Computed values

DFT-r2SCAN run on BMo₃N₅ (P1) finished: net magnetic moment μ = 0.01 μB/atom
DFT-r2SCAN run on IrMn₄Pd₃ (I4mm) finished: net magnetic moment μ = 0.00 μB/atom